Within r2SCAN on HSE06 geometries, a defect pair of the fluorine interstitial and the hydrogen interstitial (Fᵢ–Hᵢ) in monoclinic hafnia in #14 (charge +1, spin 1/2, about C1 symmetry, nucleus: Hf with 7 O at 2.05 to 2.32 Å and 1 F at 2.22 Å, 2.21 Å from the atom with the most spin) (remark: the isotropic part lacks core polarization) is found to have an A_iso(¹⁷⁷Hf) of -8.75 MHz and a dipolar ¹⁷⁷Hf hyperfine coupling constant T (A∥ = a_iso + 2T) of 0.91 MHz.
Within DFT (PBEsol), polar orthorhombic (Pca21) HfO₂ with 75% Zr on the cation sites, the dopants filling adjacent cation planes in turn, normal to the b axis (stress-free, Zr24Hf8O64 cell, single domain, axis 1 the long one and 3 along the polarization as counted from fluorite) (remark: not checked against measurements) is found to have an elastic tensor component C44 of 84 GPa, an elastic tensor component C55 of 87 GPa and an elastic tensor component C66 of 125 GPa.
Within transition-state theory on rev-vdW-DF2//r2SCAN+rVV10, the reaction Bi (adatom) + Ge (top layer) → Bi (top layer) + Ge (adatom) (an adatom's exchange into the top layer) on clean Ge(001)-2×1 (2.56 nm² cell) (remark: not checked against measurements) is found to have a common logarithm of the reaction rate constant over the barrier (s⁻¹) at T = 300 °C of 7.1, a common logarithm of the reaction rate constant over the barrier (s⁻¹) at T = 400 °C of 8.0 and a common logarithm of the reaction rate constant over the barrier (s⁻¹) at T = 500 °C of 8.6.
Within transition-state theory on HSE06-D3(BJ)//r2SCAN+rVV10, the reaction [C2H3O2]* + Ru(C6H6)(chd) → [C2H3O2]Ru(C6H6)* + chd (Ru(C6H6)(chd) = (benzene)(1,3-cyclohexadiene)ruthenium) at a full inhibitor layer of acetic acid (bound by AcOH + OH* → C2H3O2* + H2O; 3.4 per nm²), less one molecule per cell, on a-SiO₂ slab with 4.1 surface OH per nm² (1.45 nm² cell, gas at 10 Pa) (remark: not checked against measurements; from a constrained structure, not a true saddle; one patch of a glass that a learned potential made; other bonds change too; the constraint may raise the top; the slab has a lower form; the true top may be higher; with estimated vibrations) is found to have a log₁₀ of the net reaction rate per surface site (s⁻¹) at 150 °C, side reactions ignored of -32.1, a log₁₀ of the net reaction rate per surface site (s⁻¹) at 250 °C, side reactions ignored of -26.3 and a log₁₀ of the net reaction rate per surface site (s⁻¹) at 350 °C, side reactions ignored of -22.3.
A Zn atom (bonded to 4 O; to 5 O without the defect; 2.65 Å from the defect) at an O vacancy holding two H (charge +2; as one H on metal and a hydroxyl; the missing O was bonded to 2 In, 1 Ga and 1 Zn; nearest metals In at 1.6 Å, Ga at 2.4 Å, In at 2.5 Å, Zn at 2.8 Å and In at 3.7 Å) in amorphous indium gallium zinc oxide with an atomic ratio of In:Ga:Zn = 4:1:1 was studied in r2SCAN meta-GGA (remark: such values missed their lab check; a learned potential made the glass), where its electric quadrupole interaction constant C_Q(⁶⁷Zn) equals 29.3 MHz and its electric field gradient asymmetry parameter equals 0.62.
An In atom (bonded to 6 O at 2.11 to 2.38 Å) in a-In-Zn-O (cation ratio In:Zn = 1:3) (defect-free, quenched sample 2) was studied in r2SCAN with semicore states (remark: such values missed their lab check, which had only other elements; a learned potential made the glass), where its QCC C_Q for In-115 equals 236 MHz.
the dissociation of adsorbed BH₂I into adsorbed BH₂ and I on Mo(321) was studied in r2SCAN+rVV10//rev-vdW-DF2 (remark: not checked against measurements), where its ΔEr (each adsorbed species calculated separately) equals -1.54 eV.
Within LAK on r2SCAN geometries, a Zn atom (neighbours O at 1.95, 1.99, 2.03 and 2.46 Å; H at 1.70 Å; nearest metal Zn at 2.92 Å; 1.7 Å from the defect) at an O vacancy holding one H (charge +1; as H on metal; the missing O was bonded to 1 In, 1 Ga and 2 Zn; nearest metals In at 1.9 Å, Zn at 2.0 Å, Zn at 2.1 Å, Ga at 2.2 Å and Ga at 3.6 Å) in amorphous indium gallium zinc oxide with an atomic ratio of In:Ga:Zn = 2:1:1 (remark: such values missed their lab check; a learned potential made the glass) is found to have an electric quadrupole interaction constant C_Q(⁶⁷Zn) of -23.2 MHz and an electric field gradient asymmetry parameter of 0.75.
Within PBE0-D3(BJ), gaseous Hf(NH2)(NMe2)3 is found to have a minimum Hf-N distance from the central atom to a ligand of 2.031 Å, a longest center-to-ligand Hf-N distance of 2.049 Å, an IAO charge on the central Hf of 1.39 e and a Q_Bader of the central Hf of 2.46 e.
Within transition-state theory on r2SCAN+rVV10, the reaction Ru(EtCp)(dmpd) → C14H19Ru* + H* (by C-H scission; Ru(EtCp)(dmpd) = (2,4-dimethylpentadienyl)(ethylcyclopentadienyl)ruthenium) on bare ruthenium(0001) (1.01 nm² cell, gas at 10 Pa) (remark: this method missed its lab check on sticking probabilities; a lower path may exist) is found to have a common logarithm of the rate coefficient for the reverse process (per second) at 250 °C of 4.8 and a log10 of the reaction probability at 250 °C of 0.0.
Within r2SCAN meta-GGA, Au on Ga's site in wurtzite GaN in P63mc (net spin 2 μB at charge 0 and 1 μB at charge -1) (remark: this method missed its lab check) is found to have a trap level Et − Ev (0/-1) of 1.14 eV and a trap depth Ec − Et (0/-1) of 1.22 eV.
Within PBEsol on rescaled r2SCAN geometries, interstitial S in TiSi2 in Fddd (S takes a site of Si and pushes that atom out, under 1 bar each of H2S and H2, if no compound forms) (remark: not checked against measurements) is found to have a log₁₀ ceq (dissolved S atoms per host atom, T = 100 °C) of -35.3, a log₁₀ ceq (dissolved S atoms per host atom, T = 400 °C) of -20.7 and a log₁₀ ceq (dissolved S atoms per host atom, T = 800 °C) of -13.8.
Within B2GP-PLYP-D3(BJ)//ωB97X-D3(BJ), the gas-phase dissociative ionization e⁻ + SiCl(OEt) → SiCl⁺ + OEt + 2 e⁻ (remark: not checked against measurements; a structure keeps a stray imaginary mode) is found to have a 0 K thermochemical threshold energy of 12.08 eV.
gaseous AlCl2(PH3) (name: dichloro(phosphine)aluminium) was studied in r2SCAN-D4//ωB97X-D3(BJ) (remark: not checked against measurements), where its vertical ionization energy equals 7.49 eV, its IP_ad equals 6.40 eV, its EA_vert equals 0.88 eV, its adiabatic electron affinity (anion is a weakly bound complex of fragments) equals 1.65 eV and its vertical detachment energy of the anion (weakly bound fragments) equals 2.76 eV.
An O atom (bonded to 3 In and 1 Zn at 2.07 to 2.15 Å) in amorphous indium gallium zinc oxide with an atomic ratio of In:Ga:Zn = 3:1:1 (defect-free, quenched sample 4) was studied in r2SCAN meta-GGA (remark: such values missed their lab check; a learned potential made the glass), where its C_Q (e²qQ/h) of ¹⁷O equals 2.87 MHz and its electric field gradient asymmetry parameter equals 0.78.
Within rev-vdW-DF2, Si_Ir in IrAl(110) (Al/Ir-terminated, site depth 2.3 Å) (remark: metastable, as a structure with a displaced host atom lies lower) is found to have a Si z-coordinate relative to the top atoms of the clean slab (positive towards vacuum) of -1.65 Å, an off-centre displacement of the silicon atom of 0.76 Å, a nearest-neighbor Si–Ir distance of 2.43 Å, a nearest-neighbor Si–Al distance of 2.60 Å, a QTAIM charge of Si of 0.24 e and a maximum host-atom displacement of 0.59 Å.
the Si–O bond-breaking reaction of the SiO₂ model cluster Si(OSiH₃)(OH)₂-OSiH₃ with HF and AcOH in water (3 further explicit waters, etchant at 1 mol/L, its parts already together, associative path) was studied in B3LYP-D4/C-PCM (remark: this method missed its lab check), where its rise in G at 25 °C evaluated between the same two points as the ωB97M-V barrier equals 57.0 kJ mol⁻¹.
a two-atom system of uncharged Se and I in free space (lowest electronic state found, positive if the I end is positive) was studied in scalar-relativistic r2SCAN, where its dipole at 1.3 Å internuclear separation equals 0.10 D, its dipole at 1.4 Å internuclear separation equals 0.25 D, its dipole at 1.5 Å internuclear separation equals 0.43 D, its dipole at 1.6 Å internuclear separation equals 0.62 D, its dipole at 1.8 Å internuclear separation equals 0.90 D and its dipole at 2 Å internuclear separation equals 0.99 D.
the reaction CH₃CHC(O)CHCHCHCH* + O* → CH₃CHC(O)CHCHCHC* + OH* on the Rh(111) surface was studied in r2SCAN+rVV10//rev-vdW-DF2 (remark: the same calculation in rev-vdW-DF2 missed its lab check; the slab's lower magnetic state isn't used), where its E_act vs. separately adsorbed reactants equals 1.35 eV.
Within B2GP-PLYP-D3(BJ)//ωB97X-D3(BJ), the gas-phase dissociative electron attachment e⁻ + SnMe3(CF3) → SnMe2(CF3)⁻ + CH3 (remark: not checked against measurements) is found to have a 0 K thermochemical threshold energy of 0.60 eV.
interstitial O at the Si-terminated NiSi₂(111)–Ta-terminated WC-type TaN(0001) coincidence boundary (one solute atom per 0.88 nm², matched at 7:12 surface cells, rotated by 10.9°, TaN strained by -1% and -1%) was studied in r2SCAN meta-GGA (remark: not checked against measurements; an idealized interface, with no sites tried inside the TaN), where its most negative segregation energy from an interstitial site in bulk NiSi₂ (negative if segregation is favoured) equals -1.94 eV.
bond scission in a free Fe(C₂H₄)(CO)₄ molecule to form Fe(CO)₄ and C₂H₄ was studied in ωB97M-V//ωB97X-D3(BJ) (remark: not checked against measurements; the double hybrid and the other functionals disagree; a ground state's spin is unsure), where its BDE at 0 K equals 1.11 eV.
RuCpEt(CO)2 adsorbed on TiN(111), with a full layer of O in the places of the next N, and H on one O in three (coverage 1.08 per nm², intact) was studied in r2SCAN+rVV10 (remark: not checked against measurements; an idealized termination), where its adsorption energy (negative if bound) equals -0.97 eV.
An O atom (neighbours In at 2.07 Å (which has 6 O), In at 2.24 Å (6 O), In at 2.25 Å (6 O), In at 2.28 Å (6 O)) in amorphous In2O3 (defect-free, quenched sample 4, 1 eV broadening, energy scale calibrated to ZnO's measured peak) was studied in r2SCAN with a full core hole (remark: not checked against measurements; a learned potential made the glass), where its O K-edge XANES peak height (absolute cross section, peak 1 of 3) equals 1.21 Mb, its O K-edge XANES peak height (absolute cross section, 2nd of 3 peaks) equals 0.77 Mb and its σ_abs at the 3rd of 3 O K-edge peaks equals 0.39 Mb.